Computed values

At the r²SCAN level, Sc<sub>4</sub>ZnC<sub>2</sub>Pb (No. 187) shows a volume of 18 Å³ per atom.
According to PBEsol, AlIrZrSr (No. 216) has an elastic constant C44 of 19.70 GPa, a Poisson's ratio (Hill average) of 0.394, a longitudinal speed of sound in a polycrystal of 4.160 km/s, a transverse speed of sound in a polycrystal of 1.742 km/s and an elastic Debye temperature of 220.0 K.
At the r2SCAN+D3(BJ) level, CSe<sub>2</sub> (No. 136) (at 6 GPa) shows a density of 4.356 g/cm³, a mean distance to the nearest neighbour of 1.683 Å, a shortest distance from C to its first shell of neighbours of 1.683 Å, a longest distance from C to its first shell of neighbours of 1.683 Å and a change in volume of -30.32 %.
At the rVV10 level, TiHf<sub>4</sub>S<sub>5</sub>Se<sub>5</sub> (No. 156) (+2% biaxial strain in the (0001) plane) shows a calculated band gap of 0.1 eV.
According to r²SCAN, Au<sub>3</sub>CuNi<sub>2</sub>Pt<sub>6</sub>Ir<sub>4</sub> (No. 1) (at 6 GPa) has a volume of 14 Å³ per atom.
At the WC level, AlCu<sub>8</sub> (No. 139) shows a density of states within about 0.2 eV of the Fermi level of 0.317 states/eV per atom.
According to r²SCAN, NaCrSe2 (R-3m) has a formation energy of -1.1 eV per atom.
At the BEEF-vdW level, PtLaGeSi (No. 63) shows a calculated band gap of 0.0 eV.
At the PBEsol+SOC level, VHfF<sub>6</sub> (No. 225) shows a net magnetic moment of 0.4 μB per atom.
At the r²SCAN level, Ni<sub>2</sub>Ca<sub>3</sub>O<sub>5</sub> (No. 65) shows a density of 4.520 g/cm³, a mean distance to the nearest neighbour of 2.032 Å, a lattice constant a of 3.735 Å, a lattice constant b of 19.73 Å, a lattice constant c of 3.167 Å and a mean distance from the Ca site to its first shell of neighbours of 2.436 Å.
According to GFN1-xTB (tight binding), CdCu2I4 (I-42m) has an elastic Debye temperature of 147.6 K.
At the MEAM (force field) level, CrCo5 (P4/mmm) shows an elastic Debye temperature of 430.9 K.
According to HSE12, LiRu<sub>2</sub>Nb (No. 225) has a calculated band gap of 0.0 eV.
At the MACE-MPA-0 (machine-learned potential) level, LaAlGa2O6 (R-3) shows an elastic constant C44 of 39.68 GPa, a Poisson's ratio (Hill average) of 0.316, a longitudinal speed of sound in a polycrystal of 6.394 km/s, a transverse speed of sound in a polycrystal of 3.319 km/s and an elastic Debye temperature of 473.2 K.
At the r²SCAN level, ordered Ta<sub>0.1</sub>Nb<sub>0.9</sub> (No. 123) shows a density of states within about 0.2 eV of the Fermi level of 1.519 states/eV per atom.
According to r²SCAN, Bi<sub>2</sub>FeCaO<sub>6</sub> (No. 146) has a net magnetic moment of 0.2 μB per atom.